Cu1 Ta1 (space group #221) by WC => density of states N(E) averaged over approximately E_F ± 0.2 eV 0.492 states/eV per atom
Mo1 Se4 Ta2 Te2 (space group #156) by r2SCAN+rVV10 => volume 24.1 Å3/atom